[HISS] an O vacancy with added F near the interface of amorphous SiO2 on amorphous InGaZnO4 (model 2), 5.7 Å into the amorphous SiO2 from interface 2 (remark: one site in one model; one charge is only metastable; the same calculation in HSE06 missed its lab check): (+1/0) charge transition level above the VBM of amorphous InGaZnO₄ = 4.28 eV, (+1/-1) charge transition level above the VBM of amorphous InGaZnO₄ = 4.37 eV, (0/-1) charge transition level above the VBM of amorphous InGaZnO₄ = 4.46 eV